DFT results

Crystal; Case; Theory; Result
bare (111) face of copper; "reaction Ru(chd)(CO)3 → RuC8H7O2* + H* + CO* (in which further bonds part too; Ru(chd)(CO)3 = tricarbonyl(1,3-cyclohexadiene)ruthenium), in-plane cell area 0.88 nm²"; r2SCAN+rVV10; "Bader charge of the reacting Cu atom at the transition state 0.20 e; Bader charge of the reacting C atom at the transition state -0.30 e; Bader charge of the reacting H atom at the transition state -0.13 e"
Cu2O(100) with 5.6 bridging OH per nm² (a model of copper's native oxide); "reaction HfCp(NMe2)3 → Hf(C5H5)(NMe2)2* + NMe2* (with further changes of bonds; HfCp(NMe2)3 = (cyclopentadienyl)tris(dimethylamido)hafnium), 1.43 nm² cell"; r2SCAN+rVV10; "Bader charge of the reacting Cu atom at the transition state 0.53 e; Bader charge of the reacting O atom at the transition state -1.27 e; Bader charge of the reacting Hf atom at the transition state 2.40 e; Bader charge of the reacting N atom at the transition state -1.13 e"